Computed values

At the r2SCAN+rVV10 level, RbLiPuTe3 in Cmcm, No. 63 shows an energy offset ΔE to the next same-spin valence band of 0.01 eV.
According to DFT (r2SCAN), Ba2Au4Sn3Sb in P-4m2, No. 115 has a volume of 26.5 A^3/atom.
At the DFT (r2SCAN) level, Cs2PtC2 in P-3m1, No. 164 shows an avg. Bader charge (Cs) of 0.78 e, an avg. Bader charge (Pt) of -0.36 e and an avg. Bader charge (C) of -0.60 e.
According to r2SCAN+rVV10, SrHf4S8 in C2/m, No. 12 has an ε2^inter(0.5 eV) of 1.8, an ε2^inter(0.75 eV) of 0.62, an ε2^inter(1 eV) of 0.38, an ε2^inter(1.25 eV) of 0.25, an ε2^inter(1.5 eV) of 0.11 and an ε2^inter(2 eV) of 0.10.
According to DFT (r2SCAN), Sr6GeO8 in Fm-3m, No. 225 has a bulk modulus K of 97 GPa.
At the DFT (r2SCAN) level, La3Pt2ZnIn3 in P-62m shows a reflectance at a wavelength of 450 nm of 48 %, a reflectance at a wavelength of 550 nm of 55 %, a reflectance at a wavelength of 633 nm of 60 % and a reflectance at a wavelength of 650 nm of 62 %.
At the r2SCAN+rVV10 level, HgAsP in Cm, No. 8 shows a stiffness matrix element C46 of 1.6 GPa.
According to r2SCAN+rVV10, BaCdPoO in P63mc has an occupation n_5p per Ba atom of 5.9, a barium 5p band centre (filled states only, valence band top at zero) of -12.19 eV, an occupation n_4d per Cd atom of 9.9, a cadmium 4d band centre (filled states only, valence band top at zero) of -8.30 eV, an occupation n_6p per Po atom of 5.1 and a polonium 6p band centre (filled states only, valence band top at zero) of -1.95 eV.
According to DFT (r2SCAN), LaCu4Ag8 in I4/mmm, No. 139 has a calculated band gap Eg of 0.00 eV.
According to DFT (r2SCAN), VMo2S4 in C2/m has a shortest Mo–S distance of 2.37 Å and a shortest V–S distance of 2.47 Å.
At the DFT (r2SCAN) level, MnCoB2 in Pmn2_1, No. 31 shows a volume of 8.0 A^3/atom.
At the DFT (r2SCAN) level, Heusler Ru2NbGa in Fm-3m shows a colour parameter L* of 79, a CIELAB a* of 1, a CIELAB b* of -4 and a CIE 1976 a,b chroma of 4.